Simulation summary

## V_N + 2H defect close to the interface of SiO2 on the polar faces of Al0.25Ga0.75N, depth 1.3 Å in Al0.25Ga0.75N from interface 1 between metal-polar (0001) Al0.25Ga0.75N and SiO2
HISS results
remark: one site in one model; shallow levels aren't counted; the passivant doesn't stay bonded at the defect; the defect moves or rebonds away from this site; includes a wider rearrangement of the stack; its depth differs with its charge
stable charge state at the VBM of Al0.25Ga0.75N: 3 e
q (EF at Al0.25Ga0.75N CBM): -1 e